Formula; Symmetry; Case; Method; Remark; Result
TiMnCrO6; #149; shear strain of +2.4% between the [0001] and [1-100] directions; PBEsol; not the ground state; "density of states within about 0.2 eV of the Fermi level 0.429 states/eV per atom; spin polarisation near the Fermi level 99.89 %; largest spin moment on one atom 2.633 μB; energy relative to the unstrained cell 2.523 meV/atom; shear stress 3.569 GPa"
Ba2IrPtO6; Fm-3m; -; mBEEF; -; density of states within about 0.2 eV of the Fermi level 1.135 states/eV per atom
Ti2FePtCo2Al2; #115; -; r²SCAN; -; "density of states within about 0.2 eV of the Fermi level 0.331 states/eV per atom; spin polarisation near the Fermi level 97.46 %; largest spin moment on one atom 1.198 μB"
PdAu6Ga; #139; -; r²SCAN; -; density of states within about 0.2 eV of the Fermi level 0.287 states/eV per atom
CuLaPd; P-62m; -; WC; -; density of states within about 0.2 eV of the Fermi level 0.531 states/eV per atom
ZrWSnS6; #8; -; rev-vdW-DF2; doubtful; density of states within about 0.2 eV of the Fermi level 0.312 states/eV per atom
HgSnBi2; Fm-3m; at 3 GPa; r²SCAN; doubtful; "density of states within about 0.2 eV of the Fermi level 0.621 states/eV per atom; mean Fermi velocity 8.875 10⁵ m/s"
Cu3AsS2Se2; #42; +0.8% (100) biaxial strain; PBEsol; -; "density of states within about 0.2 eV of the Fermi level 0.290 states/eV per atom; energy relative to the unstrained cell 0.914 meV/atom; mean in-plane stress, positive in tension 0.991 GPa"
Pd2Si; P-62m; -1.5% uniaxial strain along [11-20]; LAK; -; density of states within about 0.2 eV of the Fermi level 0.207 states/eV per atom
MgYNi4; #216; [110] axis strained uniaxially by +2%; MS2; -; density of states within about 0.2 eV of the Fermi level 0.629 states/eV per atom
Ti2AuAg; #51; -; SCAN; -; density of states within about 0.2 eV of the Fermi level 0.533 states/eV per atom
BaAg2MnS4; I222; +1.5% shear strain between [001] and [100]; r²SCAN; -; "density of states within about 0.2 eV of the Fermi level 0.352 states/eV per atom; spin polarisation near the Fermi level 77.90 %; largest spin moment on one atom 3.268 μB"
TaW2S4Se2; #156; -; rMGGAC; -; density of states within about 0.2 eV of the Fermi level 0.265 states/eV per atom
HfTa2SiC3; #160; -; OFR2; -; density of states within about 0.2 eV of the Fermi level 0.359 states/eV per atom
Zr6AlCrO2; #38; pressure: 4 GPa; WC; -; density of states within about 0.2 eV of the Fermi level 0.715 states/eV per atom
epsilon-Fe2N-type W2C; -; [0001] axis strained uniaxially by +1.6%; r²SCAN; -; "density of states within about 0.2 eV of the Fermi level 0.564 states/eV per atom; energy relative to the unstrained cell 3.357 meV/atom; uniaxial stress, positive in tension 5.424 GPa"
L12 TiAl3; #221; -3% strain along the [110] axis, no transverse cell relaxation; PBEsol; -; "density of states within about 0.2 eV of the Fermi level 0.577 states/eV per atom; mean Fermi velocity 5.185 10⁵ m/s; energy relative to the unstrained cell 10.71 meV/atom; uniaxial stress, positive in tension -7.670 GPa"
PtNi2In; I-4m2; -; PBEsol; -; "density of states within about 0.2 eV of the Fermi level 1.264 states/eV per atom; mean Fermi velocity 2.342 10⁵ m/s"
CoAuSn; #139; pressure: 12 GPa; vdW-DF3-opt1; -; density of states within about 0.2 eV of the Fermi level 0.753 states/eV per atom
VCr4Mo2; #166; -; LAK; -; density of states within about 0.2 eV of the Fermi level 0.504 states/eV per atom
SrRh2O6; #162; -; HISS; -; "density of states within about 0.2 eV of the Fermi level 0.198 states/eV per atom; spin polarisation near the Fermi level -100 %; largest spin moment on one atom 0.902 μB"
CaAlGe; #187; -; r²SCAN; -; "density of states within about 0.2 eV of the Fermi level 0.331 states/eV per atom; mean Fermi velocity 6.941 10⁵ m/s"
MoN; #194; shear strain of +4.5% between the [0001] and [11-20] directions; r²SCAN; -; "density of states within about 0.2 eV of the Fermi level 0.368 states/eV per atom; energy relative to the unstrained cell 14.61 meV/atom; shear stress 10.37 GPa"
In3Te4; #166; [0001] axis strained uniaxially by -3%; TM; -; density of states within about 0.2 eV of the Fermi level 0.216 states/eV per atom
Hf4InGa; #65; [010] axis strained uniaxially by +2.4%; rSCAN; -; density of states within about 0.2 eV of the Fermi level 0.357 states/eV per atom
Fe6InSb; P4/mmm; +2.4% biaxial strain in the (001) plane; HSE06; -; "density of states within about 0.2 eV of the Fermi level 0.428 states/eV per atom; spin polarisation near the Fermi level -47.61 %; largest spin moment on one atom 3.183 μB"
Zr2InN MAX phase; -; shear strain of +4.5% between the [0001] and [1-100] directions; MS-B86bl; -; density of states within about 0.2 eV of the Fermi level 0.405 states/eV per atom
PtPd4Ag3Au; #44; -; r²SCAN; -; density of states within about 0.2 eV of the Fermi level 0.502 states/eV per atom
Pb4Sb2S; #139; -; r²SCAN; -; density of states within about 0.2 eV of the Fermi level 0.190 states/eV per atom
CdO; Fm-3m; -1% biaxial strain in the (001) plane; rev-vdW-DF2; -; "density of states within about 0.2 eV of the Fermi level 0.201 states/eV per atom; mean Fermi velocity 2.181 10⁵ m/s; energy relative to the unstrained cell 1.835 meV/atom; mean in-plane stress, positive in tension -2.102 GPa"
WSi; P213; -; r²SCAN; -; density of states within about 0.2 eV of the Fermi level 0.537 states/eV per atom
VHfCN; R3m; -; optB88-vdW; -; "density of states within about 0.2 eV of the Fermi level 0.472 states/eV per atom; mean Fermi velocity 3.837 10⁵ m/s"